Task: estimate the r2SCAN+rVV10 result for the band of the antisymmetric C-H stretch of CH3 bonded to Al (2 modes per cell) at the reacting site after the step AlMe3 → AlMe2* + Me* on bare rhodium (111) substrate (1.0 nm² supercell) (remark: such values missed their lab check in r2SCAN+rVV10; the product may have lower forms).
Answer: harmonic wavenumber of the lowest mode in the band 3088 1/cm and harmonic wavenumber of the highest mode in the band 3096 1/cm

Task: estimate the RPBE//r2SCAN+rVV10 result for the reaction O-H* + O-Ta(NtBu)(NEt2)2* → (O)2Ta(NtBu)(NEt2)* + HNEt2 (later ligand exchange; following O-H* + Ta(NtBu)(NEt2)3 → O-Ta(NtBu)(NEt2)2* + HNEt2; the grafted Ta is bonded to one O and two OH of the surface) on hydroxylated α-Al2O3(0001), with 15.3 bridging OH per nm² (1.37 nm² cell) (remark: r2SCAN+rVV10 missed its lab check on barriers; the path ends above the lowest product, and the step's own rise may be far lower).
Answer: overall energy barrier including desorption (largest rise from any state to a subsequent one) 0.13 eV

Task: estimate the r2SCAN+rVV10 result for a short-circuited TiC(110)/wurtzite AlN(0001)/TiC(110) capacitor (8 cation planes thick, rock-salt TiC strained to fit the film, single domain, at the interface that the polarization points away from) (remark: not checked against measurements; an electrode reconstructed; an interface reacted).
Answer: N_contacts/A for N(film)–C(electrode) 2.4 per nm², shortest contact distance between film N and electrode C atoms 1.44 angstrom, average length of interfacial contacts between N atoms of the film and C atoms of the electrode 1.48 angstrom, N_contacts/A for N(film)–Ti(electrode) 14.4 per nm², shortest contact distance between film N and electrode Ti atoms 1.98 angstrom and average length of interfacial contacts between N atoms of the film and Ti atoms of the electrode 2.18 angstrom

Q: What does RPBE give for an individual Mn adatom at the Ru(0001) B-step with triangular microfacets?
A: The E(step foot) − E(terrace) is -0.455 eV.

Task: estimate the r2SCAN+rVV10 result for the band of the bend of OH bonded to two Hf (mixed with the antisymmetric Hf-O stretch of O bonded to three Hf; the 3rd highest in wavenumber of 4 such; one mode per cell) at the reacting site after the step O-HfCl3* + H2O → O-HfCl2(OH)* + HCl (earlier: HfCl4 binds at O-H and loses Cl as HCl) on hydroxyl-terminated monoclinic HfO₂(1̄11) with 2.3 terminal and 2.3 bridged OH per nm² (1.3 nm² supercell) (remark: the product may have lower forms).
Answer: band composition (share of the assigned motion) 68 %

Task: estimate the B2GP-PLYP-D3(BJ)//ωB97X-D3(BJ) result for the gas-phase dissociative electron attachment e⁻ + ScEt3 → ScEt2⁻ + C2H5 (remark: not checked against measurements).
Answer: thermochemical threshold Eth(0 K) 2.12 eV

Task: estimate the r2SCAN result for an In atom (bonded to 5 O; 3.63 Å from the defect) at interstitial H (charge -1; as H on metal; nearest metals In at 1.9 Å, In at 1.9 Å, In at 3.1 Å, In at 3.3 Å and Zn at 3.4 Å) in amorphous In-Zn-O with In:Zn = 5:1 (remark: such values missed their lab check, which had only other elements; a learned potential made the glass; usually not the lowest form at this charge).
Answer: QCC C_Q for In-115 216 MHz and electric field gradient asymmetry parameter 0.35

Q: What does HSE06 give for Si-site P neighboring Si-site Al in sinoite (Si₂N₂O) (charge -1, spin 1/2, about C1 symmetry, nucleus: Si with 1 O at 1.62 Å and 3 N at 1.71 to 1.73 Å, 2.98 Å from the atom with the most spin) (remark: this charge is never the stable one)?
A: The local spin population from Voronoi analysis is 0.008 electrons, the Ns↑ − Ns↓ in the atom's PAW sphere is 0.002 electrons, the atomic p spin population ρp (PAW sphere) is 0.003 electrons and the integrated d spin density inside the atomic PAW sphere is 0.001 electrons.

Q: What does binary-encounter-Bethe (BEB) theory on G0W0 levels//ωB97X-D3(BJ) give for gaseous TiCl(NH2) (name: amidochlorotitanium) (remark: not checked against measurements)?
A: The total EI cross section (50 eV) is 10.5 Å², the total EI cross section (70 eV) is 10.9 Å², the total EI cross section (100 eV) is 10.6 Å², the total EI cross section (200 eV) is 8.36 Å², the total EI cross section (500 eV) is 4.92 Å² and the total EI cross section (1000 eV) is 2.99 Å².

Q: What does ωB97M-V/SMD//B3LYP-D4 give for the second intermediate in the aqueous cleavage of the Ge-Ge bond of Ge(GeH3)(OH)2-GeH3 (a cluster model of germanium) by OH⁻ (4 further explicit waters, etchant at 1 mol/L, associative path; at this point: with the bond broken and a new group on the center)?
A: The net atomic charge of the germanium centre from intrinsic atomic orbitals is 1.34 e and the charge of the departing Ge atom in the intrinsic atomic orbital basis is -0.38 e.

Task: estimate the HSE06 (relaxed in HSE06) result for an O vacancy holding one H in amorphous Sn-Zn oxide (Sn:Zn = 1:1) (mean of the values at the individual sites) (remark: a learned potential made the glass; not checked against measurements; leaves out levels buried in the valence band, so may be too shallow; some of its traps are shallow in r2SCAN, and may ionise in a larger cell).
Answer: filled Kohn-Sham defect level relative to the conduction band minimum, charge -1 -1.01 eV

Task: estimate the r2SCAN on r2SCAN+rVV10 geometries result for a surface Cu atom (bonded to 2 H and 7 Cu; 0.2 Å above the adsorbate-free surface's top heavy atom) beside the adsorbed product of the step H2 → H* + H* (H2 dissociates at a bond to H) on bare Cu(110) (coverage 0.93 per nm²) (remark: the product may have lower forms).
Answer: ground-state q_Bader(Cu) 0.22 e and Q_Bader of Cu (final state, incl. core-hole charge) 0.72 e

Q: What does HSE06 give for a Be-site vacancy neighboring Be-site B in wurtzite BeO (ground-state structure at each charge state q) (remark: not checked against measurements)?
A: The relaxation volume in charge state 0 is -0.1 Å3, the rate of change of formation energy with (001) in-plane biaxial tensile strain at charge 0 is -37 meV/%, the rate of change of the formation energy with uniaxial-stress tensile strain along [100], q = 0, lowest value over orientations is -16 meV/% and the maximum ∂E_form/∂ε over orientations, uniaxial tension along [100] with lateral relaxation, charge state 0 is -13 meV/%.

Task: estimate the RPBE//rev-vdW-DF2 result for CH₃CH(CH₃)OH* on CH₂CHCH₂-precovered Mo(110), 2.7 CH₂CHCH₂ nm⁻² (1.12 nm² surface supercell) (remark: the same calculation in rev-vdW-DF2 missed its lab check on clean surfaces).
Answer: ΔE_ads (negative for stable adsorption) 0.24 eV and adsorption energy difference from the bare surface (positive if weaker) 0.37 eV

Task: estimate the r2SCAN result for an O atom (bonded to 4 Zn; 2.90 Å from the defect) at interstitial H (charge -1; as H on metal; nearest metals Zn at 1.7 Å, Ga at 1.8 Å, Zn at 2.2 Å, Zn at 3.0 Å and Zn at 3.1 Å) in amorphous Ga-Zn-O with Ga:Zn = 1:5 (remark: not checked against measurements; a learned potential made the glass; usually not the lowest form at this charge; without the cell's charged background, about 0.2 eV higher per unit of positive charge; with the core hole its sign may differ).
Answer: O 1s binding energy shift without final-state effects, relative to the O average in the defect-free film -0.10 eV and initial-state ΔBE(O 1s) vs. the same atom without the defect -0.26 eV

Task: estimate the transition-state theory on rev-vdW-DF2//r2SCAN+rVV10 result for the reaction Cl* + H* → HCl(g) (recombinative desorption) at an adatom and the nearest rest atom (Ge-Cl and Sn-H) on otherwise clean Ge(111)-2×2 with adatoms (1.66 nm² cell) (remark: r2SCAN+rVV10 missed its lab check on barriers).
Answer: log10 of the rate constant in s⁻¹ at 300 °C 6.5, log10 of the rate constant in s⁻¹ at 400 °C 7.5 and log10 of the rate constant in s⁻¹ at 500 °C 8.2

Q: What does optB88-vdW on rev-vdW-DF2 geometries give for an ordered monolayer of the carboxylic acid C8H8O2 (R-COOH → RCOO* + ½ H2, R = benzyl) on bare Co(0001) (3.81 molecules per nm², 2 per cell) (remark: not checked against measurements; noisy by about 0.05 eV)?
A: The substrate workfunction (WF) before SAM deposition is 5.23 eV.

Q: What does r2SCAN give for an O vacancy near the interface of m-HfO₂(001) on a-SiO₂ (6.0 Å into the amorphous SiO2 from interface 1, total charge 0, reaction: Si-Si + HCl → Si-Cl + H-Si) (remark: one path at one site in one model; the reactants have a lower arrangement; not checked against measurements)?
A: The IS energy referenced to the separated reactants, neutral site and gas-phase HCl is 0.23 eV.

Q: What does r2SCAN give for Sn at the Ru(0001)/TiN(111) coincidence interface with Ti-terminated TiN (optimal segregation site, A = 1.01 nm² per solute, coincidence lattice of 16:13 surface meshes, azimuthal rotation 13.9°, TiN strained by 0.3% and 0.3%) (remark: an idealized interface, with no sites tried inside the TiN)?
A: The r_min(Sn–Ru) measured from the solute is 2.71 angstrom, the r_min(Sn–Ti) measured from the solute is 2.79 angstrom, the r_min(Sn–N) measured from the solute is 3.66 angstrom, the Bader partial charge of the Sn impurity atom is 0.06 e, the atomic magnetic moment of the Sn solute, Hirshfeld partitioning is 0.00 μB and the V_Vor(Sn solute) is 15.4 Å3.

Q: What does r2SCAN on HSE06 geometries give for O-site N neighboring Zr-site Ga in monoclinic ZrO₂ (charge -1, spin 1/2, on the O site with 3 Zr at a mean 2.09 Å, about C1 symmetry, nucleus: O with 3 Zr at 2.04 to 2.17 Å, 2.96 Å from the atom with the most spin) (remark: this charge is never the stable one; in a test radical the isotropic part was over 25% off the all-electron value)?
A: The isotropic ¹⁷O hyperfine constant A_iso is -6.68 MHz and the ¹⁷O anisotropic hfi parameter (A∥ − a)/2 is -4.16 MHz.

Q: What does PBEsol on rescaled r2SCAN geometries give for interstitial P in orthorhombic TiSi₂ [Fddd] (another low-energy configuration, substitutional P on the Si sublattice with the ejected Si left off-lattice, P with 5 Ti and 6 Si neighbors and 0.00 Å from the closest Si site of the perfect crystal) (remark: not checked against measurements; the lowest interstitial has a host atom off its site, which may take a high barrier to reach)?
A: The E − E_ref (no ZPE, ref. = most stable site in r2SCAN, with P adjacent to 5 Ti + 9 Si and host Si moved off-lattice) is 0.01 eV.

Task: estimate the HISS result for interstitial H defect near the a-SiO₂/β-Ga₂O₃ interface with (2̄01) orientation (5.2 Å into the β-Ga2O3 from interface 2, bonded to 1 O at charge +1, bonded to 2 Ga at charge -1) (remark: one site in one model; its depth differs with its charge; the same calculation in HSE06 missed its lab check).
Answer: ε(+1/-1) − E_VBM(β-Ga₂O₃) 4.68 eV

Q: What does r2SCAN give for Zr-site Ba in ordered Hf₀.₅Zr₀.₅O₂ [P2₁] (chemically ordered alloy)?
A: The Bader charge on Ba for defect charge state q = 0 is 1.55 e and the Bader charge on Ba for defect charge state q = -2 is 1.53 e.

Task: estimate the r2SCAN on r2SCAN+rVV10 geometries result for a C atom (in a molecule with no bond to the surface; bonded to N and 3 C; one of 2 alike) of intact adsorbed Mo(NtBu)2(NMe2)2 on NH₂/NH-terminated β-Si₃N₄(0001) with 6.0 NH₂ nm⁻² and 6.0 NH nm⁻² (at a coverage of 0.67/nm²).
Answer: ground-state q_Bader(C) 0.47 e, Q_Bader of C (final state, incl. core-hole charge) -0.66 e and gain in QTAIM electron population of the adsorbate due to the core hole (exaggerates the charge transfer) 0.05

Task: estimate the transition-state theory on r2SCAN+rVV10 result for the reaction Y-O + NH3 → Y-NH2 + H-O of one molecule with one Y-O bond in Y₂Si₂O₇ with an amorphous structure (for one 2.3 Å Y–O linkage taken as typical, its attacked Y having 7 bonds to O and its outgoing O bridging 4 Y at 98°, 105° and 125° to the linkage) (remark: not checked against measurements; a learned potential made the glass; other bonds change too; may be several orders of magnitude too high; the search is unsure in glasses with a metal; the attacked bond doesn't fully break; no tunnelling or back reaction).
Answer: log10 of the first-order rate constant in s⁻¹ at 25 °C for a molecule adjacent to the bond -32.2 and base-10 logarithm of the per-bond reaction rate in s⁻¹ under equilibrium with the gas phase (p = 1 bar, T = 25 °C) -36.1

Task: estimate the rev-vdW-DF2 result for acac adsorbed on Al-terminated θ-CuAl2(001) precovered with 10.9 Al per nm² (1.83 nm² cell, acac: acetylacetonate) (remark: the surface itself rearranges; the layer rearranges into a higher form than its reference, and a lower one may exist).
Answer: shortest interfacial C–Al bond, adsorbate C to surface Al 2.05 angstrom, shortest interfacial O–Al bond, adsorbate O to surface Al 1.86 angstrom, longest intra-adsorbate C-C bond length 1.51 angstrom and largest C-O bond length inside the adsorbate 1.54 angstrom

Q: What does RPBE//r2SCAN+rVV10 give for a neutral Ge atom on C's site in H-terminated diamond(110) (surface cell area 1.07 nm²) (remark: r2SCAN+rVV10 missed its lab check)?
A: The segregation energy to the first atomic layer from the fifth (negative values favor segregation) is -3.23 eV, the E_seg from atomic layer 5 to atomic layer 2 (negative if favourable) is -1.18 eV, the third-atomic-layer segregation energy referenced to the fifth atomic layer (negative if exothermic) is -0.29 eV and the energy of the substituent in layer 4 relative to layer 5 (negative if favourable) is -0.06 eV.

Task: estimate the HSE06 result for Al-site Pd in tetragonal ordered AlSb₀.₅As₀.₅ [P4̄m2] (chemically ordered alloy) (remark: spin-orbit coupling matters here, and is left out; less sure for a partly filled d or f shell; a charge may not be stable).
Answer: trap level Et − Ev (-1/-2) 1.30 eV and trap depth Ec − Et (-1/-2) 0.05 eV

Q: What does LAK on r2SCAN geometries give for an O atom (bonded to 1 Ga and 3 Zn; 3.53 Å from the defect) at an O vacancy (charge 0; the missing O was bonded to 1 Ga and 2 Zn; nearest metals Ga at 1.5 Å, Zn at 1.5 Å, Zn at 2.1 Å, Ga at 3.2 Å and Zn at 3.4 Å) in amorphous Ga-Zn-O with Ga:Zn = 1:2 (remark: such values missed their lab check; a learned potential made the glass)?
A: The ¹⁷O quadrupole coupling C_Q (eQV_zz/h) is 3.34 MHz.

Q: What does PBEsol give for randomly placed interstitial N atoms in Al3Zr [I4/mmm] (D023 structure, 5.8 per 100 lattice sites) (remark: the interstitials may not be on their most stable site)?
A: The minimum interatomic distance r_min for N-N pairs is 2.77 angstrom, the minimum N–Zr nearest-neighbor distance is 2.16 angstrom, the minimum N–Al nearest-neighbor distance is 1.95 angstrom, the minimum interatomic distance r_min for Zr-Zr pairs is 3.94 angstrom, the minimum Zr–Al nearest-neighbor distance is 2.79 angstrom and the minimum interatomic distance r_min for Al-Al pairs is 2.74 angstrom.

Q: What does DD-r2SCAN give for Ti-site Cr in rutile TiO₂ [P4₂/mnm] (spin state with total moment 1 μB for defect charge +1 and 2 μB for defect charge 0) (remark: depends on the cell's size)?
A: The trap level Et − Ev (+1/0) is 0.79 eV and the trap depth Ec − Et (+1/0) is 2.68 eV.

Task: estimate the LAK ΔSCF on r2SCAN geometries result for a Hf atom (bonded to 7 O at 2.04 to 2.50 Å; bonded to the added O; 3.2 Å into the amorphous HfO2 from the electrode's outer plane) at interstitial O (1.4 Å outside the electrode's outer plane) in a stack of sandwich of non-crystalline HfO₂ between tungsten (110) slabs enriched in oxygen by 6.2 atoms per nm² (remark: atoms' shifts narrowly missed their lab check; one small model of the interface; the stack has a lower, rebuilt form; a final state screened by an electron from the metal, up to 1 eV under the poorly screened one; the oxide's binding energies are probably too high).
Answer: Fermi-referenced Hf 4f binding energy of the solid minus the vacuum-referenced value for HfF₄ gas -7.82 eV